Calculated properties

Compound, Case, Method, Remark, Standard deviation over sites of the vertical level above valence band (charge +2 to +1) [eV], Standard deviation over sites of the vertical level above valence band (charge -1 to 0) [eV]
amorphous Si3N4, S on N's site, HSE06, this method missed its lab check in oxides; a learned potential made the glass; only 2 of 6 sites gave a value, 0.41, 1.47